First-principles data

bare Mo(110), MoOCl4 adsorbed on a full inhibitor layer of aniline (bound by aniline → C6H6N* + ½ H2; 2.6 per nm²), 1.54 nm² cell by transition-state theory on r2SCAN+rVV10 (remark: not checked against measurements; each molecule is taken to wait as the bound ion; the adsorbed precursor is ionized, so this holds only at about one per cell; with estimated vibrations) -> Arrhenius activation energy of molecular desorption (400 °C) 2.52 eV, log10 of the prefactor of molecular desorption in s⁻¹ (400 °C) 16.6, log10 of the rate constant of molecular desorption in s⁻¹ (250 °C) -7.7, log10 of the rate constant of molecular desorption in s⁻¹ (400 °C) -2.3, log10 of the rate constant of molecular desorption in s⁻¹ (550 °C) 1.1
hydroxylated monoclinic HfO2(-111), with 2.3 terminal OH and 2.3 bridging OH per nm², O atom (in C9H17HfN2O3; bonded to 2 O) of the adsorbed product of the step O-Hf(C5H5)(NMe2)2* + O3 → O-Hf(NMe2)2(C5H5O3)* (earlier: HfCp(NMe2)3 binds at O-H and loses NMe2 as HNMe2), coverage 0.76 per nm² by PBEsol ΔSCF on r2SCAN+rVV10 geometries (remark: its lab check passed, but had no case like this; the product may have lower forms; less sure, as electrons probably drifted into a level that the hole pulls down) -> core-level O 1s binding energy (from the vacuum level of the adsorbate-free surface, calibrated to one measured line) 539.56 eV, core-level O 1s binding-energy shift (relative to the substrate's own line) 4.21 eV
bare TiN(100) surface, reaction [C4H10O3Si]H* + MoO2Cl2 → [C4H10O3Si]MoOCl2(OH)* at a full inhibitor layer of butyltrihydroxysilane (bound by Si(nBu)(OH)3 → SiC4H11O3* + ½ H2; 5.6 per nm²), less one molecule per cell,, 1.78 nm² cell, gas at 10 Pa by transition-state theory on optB88-vdW//r2SCAN+rVV10 (remark: not checked against measurements; from a constrained structure, not a true saddle; the product can fall back, so it assumes a further step that takes 1 s; the rate leaves out the wait in a deeper state, so may be far too fast; the top may be a constrained point on the way into the layer; with estimated vibrations) -> log10 of the net rate per site in s⁻¹, ignoring competing reactions (250 °C) -0.6, log10 of the net rate per site in s⁻¹, ignoring competing reactions (400 °C) -3.7, log10 of the net rate per site in s⁻¹, ignoring competing reactions (550 °C) -5.5
Na–Si pair (neutral atoms, isolated), lowest electronic state found, the interaction energy over the bare nuclei's repulsion by scalar-relativistic r2SCAN (remark: not checked against measurements) -> screening function (0.8 Å apart) 0.0341, screening function (0.9 Å apart) 0.0238, screening function (1 Å apart) 0.0171, screening function (1.1 Å apart) 0.0128, screening function (1.2 Å apart) 0.00980, screening function (1.3 Å apart) 0.00766
SiH<sub>4</sub> adsorbed on bare θ-TaN(0001), ending in Ta, coverage 1.12 per nm², intact by rev-vdW-DF2 (remark: the same calculation in r2SCAN+rVV10 missed its lab check; the surface is metastable, as it has a lower form; at best metastable, as a reacted form is lower in r2SCAN+rVV10) -> adsorption energy (negative if bound) -2.88 eV
N_O defect in melt-quenched amorphous InGaZnO<sub>4</sub> (quench rate: 270 K/ps), charge +1, as N bonded to an O, with O bonded to Zn at 2.08 Å, In at 2.24 Å, and N bonded to Ga at 1.91 Å, Zn at 2.09 Å, In at 2.23 Å by r2SCAN (remark: a learned potential made the glass) -> O-N bond length 1.521 Å, highest harmonic wavenumber of the defect's atoms, with the host held 765 cm-1, Bader charge of that O -0.84 e, Bader charge of that N -0.93 e
CH<sub>3</sub>CH<sub>2</sub>C adsorbed on the Co/Si-terminated CoSi(100) surface by RPBE//rev-vdW-DF2 (remark: the same calculation in rev-vdW-DF2 missed its lab check) -> formation energy (against CH4(g) and H2(g)) 3.45 eV
gas-phase reaction AlF3(thf) → AlF3 + THF, thf: tetrahydrofuran by a collision-limit estimate on CCSD(T)//PBE0-D3(BJ) (remark: not checked against measurements) -> log10 of an upper bound on the high-pressure rate constant in s⁻¹ (200 °C) -0.1, log10 of an upper bound on the high-pressure rate constant in s⁻¹ (300 °C) 3.0, log10 of an upper bound on the high-pressure rate constant in s⁻¹ (400 °C) 5.2